Simulation summary

At the HSE06 level, F6Ni2Rb in Fd-3m shows a calculated spin-resolved band gap (one channel) of 5.59 eV. According to r²SCAN+rVV10, Cl9Mg2SnTl3 in P-3m1 has a d_NN(Mg–Cl) of 2.44 angstrom, a d_NN(Sn–Cl) of 2.75 angstrom and a d_NN(Tl–Cl) of 3.38 angstrom.